Computed values

Formula; Space group; Case; Functional; Share of κ_lat due to interband phonon tunnelling at 300 K (r2SCAN, Boltzmann equation, mass substitution on one element) [%]; r2SCAN BTE 4ph share of heat-carrying phonon scattering at T = 300 K with mass substitution on one element [%]; Phonon mean free path at 50% cumulative lattice thermal conductivity at 300 K (BTE, r2SCAN, one element's mass changed) [nm]; κph,a (300 K, r2SCAN BTE, modified mass for one atomic species) [W m-1 K-1]; Phonon thermal conductivity along the b axis at T = 300 K from r²SCAN Boltzmann transport calculations with the mass of one atomic species modified [W m-1 K-1]; c-axis lattice thermal conductivity at 300 K from the Boltzmann transport equation in r2SCAN with the atomic mass of one element altered [W m-1 K-1]
BaO9Ti4; #59; temperature: 300, mass of: Ba, mass: 55.0; Boltzmann equation in r2SCAN, with Ba's mass set to 55; 28.63; 12.1; 2.8; 3.78; 1.79; 2.14
O4SrY2; #63; temperature: 300, mass of: Y, mass: 300.0; Boltzmann equation in r2SCAN, with Y's mass set to 300; 4.17; 8.6; 23.9; 9.58; 5.18; 4.51
O4WZn; #13; temperature: 300, mass of: W, mass: 65.4; Boltzmann equation in r2SCAN, with W's mass set to 65.4; 9.45; 9.7; 10.6; 4.38; 2.84; 6.75
ordered ZnGeAs0.5P1.5; #5; temperature: 300, grain: 50, mass of: As, mass: 31.0; Boltzmann equation in r2SCAN+rVV10, with As's mass set to 31; 0.30; 10.1; 428.1; 39.73; 36.36; 39.24
ordered CdGeAs1.5P0.5; #5; temperature: 300, mass of: As, mass: 31.0; Boltzmann equation in r2SCAN+rVV10, with As's mass set to 31; 1.00; 17.0; 211.1; 8.64; 9.35; 9.34
Na2O2Pt; #71; temperature: 300, mass of: Na, mass: 108.0; Boltzmann equation in r2SCAN, with Na's mass set to 108; 1.39; 18.1; 21.7; 21.27; 6.02; 4.75
CaCd2O3; #63; temperature: 300, mass of: Ca, mass: 24.3; Boltzmann equation in r2SCAN, with Ca's mass set to 24.3; 2.28; 10.8; 110.5; 8.22; 8.06; 18.88
ordered Cd0.75Zn0.25Se; #215; temperature: 300, mass of: Zn, mass: 112.4; Boltzmann equation in r2SCAN+rVV10, with Zn's mass set to 112.4; 2.26; 33.9; 125.5; 6.05; 6.05; 6.05
Cu2GaBS4; I-4; temperature: 300, mass of: B, mass: 3.0; Boltzmann equation in r2SCAN, with B's mass set to 3; 2.00; 10.0; 117.3; 6.81; 6.81; 7.28
Cu2SSe3SiZn; #8; temperature: 300, mass of: Si, mass: 72.6; Boltzmann equation in r2SCAN, with Si's mass set to 72.6; 2.21; 12.0; 168.1; 5.78; 5.58; 5.67
AsSeSi; #2; temperature: 300, mass of: Se, mass: 32.1; Boltzmann equation in r2SCAN+rVV10, with Se's mass set to 32.1; 0.69; 9.1; 52.9; 6.82; 14.33; 3.77
CCdN2; #166; temperature: 300, mass of: Cd, mass: 24.3; Boltzmann equation in r2SCAN, with Cd's mass set to 24.3; 5.32; 28.1; 14.1; 9.02; 9.02; 13.91